Calculations on InSeO3F [P-1] with r2SCAN meta-GGA (remark: doubtful: it includes the strain energy of another functional's geometry) yield a heat of formation of -1.59 eV per atom.
With r2SCAN+rVV10, we obtain for neutral V_Co in Mn3Co8Si5 [Pm-3m] (32 atoms per supercell) an electronic density of states near the Fermi level (within about 0.4 eV) of 0.312 states/eV per atom, a spin polarization P close to the Fermi level of 53.74 %, a total magnetization of the cell of 31.08 μ_B and a largest on-site spin moment of 3.330 μ_B.
With HSE06 hybrid DFT, we obtain for a neutral Nb vacancy (site 4 of 6) in Nb14RuPt [Cmmm] (32-atom cell) an electronic density of states near the Fermi level (within about 0.4 eV) of 0.839 states/eV per atom.
With DSH, we obtain for Se substituting for Ga in hexagonal YGaO3 [P63cm] (1 in 6) a calculated largest spacing between adjacent energy levels near the Fermi level of 2.901 eV, a calculated highest occupied to lowest unoccupied eigenvalue gap of 2.901 eV and a total magnetization of the cell of 1 μ_B.